| compound | symmetry | system | theory | remark | result |
|---|---|---|---|---|---|
| tetragonal LaO8Si2Ta | I-4m2, no. 119 | - | GGA-PBE | - | calculated band gap 3.1 eV |
| Sn3GeSi2N8 | Pm | neutral N vacancy (site 4 of 8), 28-atom cell, from the pure elements | GGA-PBE | doubtful | E_f 1.3 eV |
| hexagonal titanium monoaluminide(11-20) | P-6m2, no. 187 | 7.1 Å film | GGA-PBE | - | work function 3.4 eV |
| orthorhombic Al2CoNi2Ti(010) | Amm2, no. 38 | 6.1 Å film | GGA-PBEsol | doubtful: the cell's symmetry or starting geometry may have kept it from a lower structure | DOS within ~0.2 eV of E_F 0.828 states/eV per atom |
| monoclinic AsLiSe2(110) | C2/m, no. 12 | 16.3 Å film | GGA-PBEsol | - | mean nearest-neighbour distance 2.468 Å; slab thickness between the outermost nuclei 13.88 Å; shortest nearest-neighbor distance 2.338 Å |
| alpha-gallium sesquioxide(0001) | - | 9.0 Å film | PBEsol+D3 | - | IP 6.7 eV |
| wurtzite AlP | P63mc | (11-20) surface, 7.8 Å film | PET-OMAD-S+D3(BJ) (machine-learned potential) | - | surface energy 1.2 J/m^2 |
| tetragonal BeO2Zn(110) | I-42d, no. 122 | 6.1 Å film | HSE06@PBE | - | EA 3.3 eV |
| monoclinic GeN4Si2(100) | P21/m, no. 11 | 13.5 Å film | GGA-PBE | - | surface energy 2.0 J/m^2 |
| 1T-platinum(IV) selenide | - | isolated sheet, 3 layers | PBE+D3(BJ) | - | energy of cleavage 0.7 J/m^2 |
| cubic ordered InSb0.75As0.25 | P-43m, no. 215 | neutral antisite Sb on the As sublattice, 32-atom cell | GGA-PBEsol | - | mean radial shift ⟨Δr⟩ of the defect's first neighbours (negative if inward) 0.143 Å; maximum host-atom displacement 0.143 Å |
| orthorhombic ordered Hf0.5Ti1.5N(010) | Amm2, no. 38 | 3.5 Å film | PET-MAD-S 1.6 (machine-learned potential) | - | surface energy 2.4 J/m^2 |